bare Cu(111) surface, reaction HfCp2Me2 → Hf(C5H5)2Me* + Me* (HfCp2Me2 = bis(cyclopentadienyl)dimethylhafnium) at a full inhibitor layer of acetic acid (bound by AcOH → C2H3O2* + ½ H2; 6.7 per nm²), less one molecule per cell,, 1.48 nm² supercell, gas pressure 10 Pa; transition-state theory on r²SCAN+rVV10 (remark: not checked against measurements; an unconfirmed saddle; the inhibitors move aside, over an unknown barrier; with estimated vibrations); lg(A/s⁻¹) for the forward reaction of the adsorbed reactant, T = 250 °C: 12.0; base-10 logarithm of the unimolecular rate constant from the adsorbed state in s⁻¹ at 250 °C: -2.2
pristine TiN(100), reaction NiCp2 → Ni(C5H5)* + C5H5* (NiCp2 = bis(cyclopentadienyl)nickel) at a full inhibitor layer of butanethiol (bound by BuSH → C4H9S* + ½ H2; 5.6 per nm²), less one molecule per cell,, 1.78 nm² supercell, gas pressure 10 Pa; transition-state theory on r²SCAN+rVV10 (remark: not checked against measurements; from a constrained structure, not a true saddle; the inhibitors move aside, over an unknown barrier; the reference layer relaxed to a lower form; with estimated vibrations); lg(A/s⁻¹) for the forward reaction of the adsorbed reactant, T = 250 °C: 12.9; base-10 logarithm of the unimolecular rate constant from the adsorbed state in s⁻¹ at 250 °C: -28.9
bare W(110) surface, reaction [C4H9S]* + WF6 → F* + [C4H9S]WF5* at a full inhibitor layer of butanethiol (bound by BuSH → C4H9S* + ½ H2; 6.1 per nm²), less one molecule per cell,, 1.48 nm² supercell, gas pressure 10 Pa; transition-state theory on r²SCAN+rVV10 (remark: not checked against measurements; from a constrained structure, not a true saddle; the reference layer relaxed to a lower form; with estimated vibrations); lg(A/s⁻¹) for the forward reaction of the adsorbed reactant, T = 400 °C: 13.3; base-10 logarithm of the unimolecular rate constant from the adsorbed state in s⁻¹ at 400 °C: 9.1
bare Ru(0001) surface, reaction Ru(tmm)(CO)3 → C7H5O3Ru* + H* (by C-H scission; Ru(tmm)(CO)3 = tricarbonyl(trimethylenemethane)ruthenium) at a full inhibitor layer of butylsilane (bound by SiH3(nBu) → SiC4H10* + H2; 6.3 per nm²), 1.57 nm² supercell, gas pressure 10 Pa; transition-state theory on r²SCAN+rVV10 (remark: not checked against measurements; a surface atom is drawn up, over an unknown barrier; from a constrained structure, not a true saddle; the reference layer relaxed to a lower form; with estimated vibrations); lg(A/s⁻¹) for the forward reaction of the adsorbed reactant, T = 250 °C: 12.5; base-10 logarithm of the unimolecular rate constant from the adsorbed state in s⁻¹ at 250 °C: -68.5
amorphous WO3 with an OH density of 4.1 nm⁻², as a model of native W oxide, reaction MoCl5 → MoCl4* + Cl* at a full inhibitor layer of ethanol (bound by EtOH + OH* → C2H5O* + H2O; 3.4 per nm²), 1.46 nm² supercell, gas pressure 10 Pa; transition-state theory on r²SCAN+rVV10 (remark: not checked against measurements; one patch of a glass that a learned potential made; with estimated vibrations); lg(A/s⁻¹) for the forward reaction of the adsorbed reactant, T = 400 °C: 13.2; base-10 logarithm of the unimolecular rate constant from the adsorbed state in s⁻¹ at 400 °C: 11.3
bare Pt(111) surface, reaction Hf(OiPr)4 → Hf(OiPr)3* + OiPr* (Hf(OiPr)4 = tetraisopropoxohafnium), 1.67 nm² supercell, gas pressure 10 Pa; transition-state theory on r²SCAN+rVV10 (remark: this method missed its lab check on sticking probabilities; its electronic state is in doubt; the saddle may be that of another motion; with estimated vibrations); lg(A/s⁻¹) for the forward reaction of the adsorbed reactant, T = 250 °C: 14.0; base-10 logarithm of the unimolecular rate constant from the adsorbed state in s⁻¹ at 250 °C: 6.5
amorphous MoO3 slab with a surface OH density of 4.1 per nm², modeling the native oxide on molybdenum, reaction O-H* + RuCp2 → O-Ru(C5H5)* + CpH (RuCp2 = bis(cyclopentadienyl)ruthenium), 1.46 nm² supercell, gas pressure 10 Pa; transition-state theory on r²SCAN+rVV10 (remark: this method missed its lab check on sticking probabilities; a structure isn't fully relaxed; an electron probably moves on adsorption; an upper limit; from a constrained structure, not a true saddle; its electronic state is in doubt; one patch of a glass that a learned potential made; the adsorbed molecule is an ion; with estimated vibrations); lg(A/s⁻¹) for the forward reaction of the adsorbed reactant, T = 250 °C: 11.7; base-10 logarithm of the unimolecular rate constant from the adsorbed state in s⁻¹ at 250 °C: -9.4
bare cubic TaN(100), distorted, reaction MoO2(acac)2 → C10H13MoO6* + H* (by C-H scission, with the H going to the surface's N; MoO2(acac)2 = bis(acetylacetonato)dioxomolybdenum), 1.54 nm² cell, gas at 10 Pa; transition-state theory on r²SCAN+rVV10 (remark: this method missed its lab check on sticking probabilities; a structure isn't fully relaxed; crowded by its periodic images; other bonds change too; the adsorbed molecule has a nearly broken bond; the ideal slab's distortion is peculiar to this cell; with estimated vibrations); lg(A/s⁻¹) for the forward reaction of the adsorbed reactant, T = 250 °C: 12.3; base-10 logarithm of the unimolecular rate constant from the adsorbed state in s⁻¹ at 250 °C: 5.2
a-HfO2 (6.7 OH/nm²), reaction O-[C3H9Si]* + GaCl3 → O-GaCl2* + [C3H9Si]Cl at a full inhibitor layer of (dimethylamino)trimethylsilane (bound by SiMe3(NMe2) + H* → SiC3H9* + C2H7N; 2.5 per nm²), 1.19 nm² supercell, gas pressure 10 Pa; transition-state theory on r²SCAN+rVV10 (remark: not checked against measurements; one patch of a glass that a learned potential made; with estimated vibrations); lg(A/s⁻¹) for the forward reaction of the adsorbed reactant, T = 250 °C: 13.1; base-10 logarithm of the unimolecular rate constant from the adsorbed state in s⁻¹ at 250 °C: -5.9
H-terminated Si(110) (one H per top-layer Si atom), reaction Si-H* + MoOCl4 → Si-Cl* + MoHOCl3, 1.25 nm² supercell, gas pressure 10 Pa; transition-state theory on r²SCAN+rVV10 (remark: this method missed its lab check on sticking probabilities; an electron probably moves on adsorption; the path was followed in a higher electronic state; with estimated vibrations); lg(A/s⁻¹) for the forward reaction of the adsorbed reactant, T = 250 °C: 12.0; base-10 logarithm of the unimolecular rate constant from the adsorbed state in s⁻¹ at 250 °C: -1.2
bare Mo(110) surface, reaction MoO2Cl2 → MoO2Cl* + Cl* at a full inhibitor layer of butanethiol (bound by BuSH → C4H9S* + ½ H2; 5.9 per nm²), 1.54 nm² supercell, gas pressure 10 Pa; transition-state theory on r²SCAN+rVV10 (remark: not checked against measurements; from a constrained structure, not a true saddle; the adsorbed precursor is ionized, so this holds only at about one per cell; the inhibitors move aside, over an unknown barrier; the top may be a constrained point on the way into the layer; with estimated vibrations); lg(A/s⁻¹) for the forward reaction of the adsorbed reactant, T = 400 °C: 12.2
amorphous SiO2 with 4.1 OH per nm², reaction O-[C10H23Si]* + HfCp(NMe2)3 → O-Hf(C5H5)(NMe2)2* + [C10H23Si]NMe2 (HfCp(NMe2)3 = (cyclopentadienyl)tris(dimethylamido)hafnium) at a full inhibitor layer of (dimethylamino)dimethyl(octyl)silane (bound by SiMe2(nOct)(NMe2) + H* → SiC10H23* + C2H7N; 2.8 per nm²), less one molecule per cell,, 1.45 nm² cell, gas at 10 Pa; transition-state theory on r²SCAN+rVV10 (remark: not checked against measurements; one patch of a glass that a learned potential made; the reference layer relaxed to a lower form; the slab has a lower form; with estimated vibrations); lg(A/s⁻¹) for the forward reaction of the adsorbed reactant, T = 250 °C: 9.3; base-10 logarithm of the unimolecular rate constant from the adsorbed state in s⁻¹ at 250 °C: -17.8
bare Co(0001), reaction HfCl4 → HfCl3* + Cl* at a full inhibitor layer of trimethoxy(propyl)silane (bound by Si(nPr)(OMe)3 → SiC6H15O3* + ½ H2; 1.4 per nm²), less one molecule per cell,, 1.47 nm² cell, gas at 10 Pa; transition-state theory on r²SCAN+rVV10 (remark: not checked against measurements; from a constrained structure, not a true saddle; with estimated vibrations); lg(A/s⁻¹) for the forward reaction of the adsorbed reactant, T = 250 °C: 13.1; base-10 logarithm of the unimolecular rate constant from the adsorbed state in s⁻¹ at 250 °C: 12.0